According to GLLB-SC, MgGeAs2 (I-42d) (at 2 GPa) has a m<sub>e</sub>* of 0.12 m0. At the SevenNet-0 (machine-learned potential) level, Rb<sub>2</sub>MnF<sub>4</sub> (I4/mmm, No. 139) shows an atomic volume of 18.8 Å^3/atom. At the LDA level, NaPbCoH<sub>6</sub> (Cm, No. 8) (remark: doubtful) shows a hole effective mass m<sub>h</sub>* harmonically averaged over directions of 1.546 m0. According to SevenNet-l3i5 (machine-learned potential), PbCoC<sub>2</sub>O<sub>6</sub> (R-3m, No. 166) has a c<sub>44</sub> of 5.69 GPa and a ν (Hill average) of 0.390.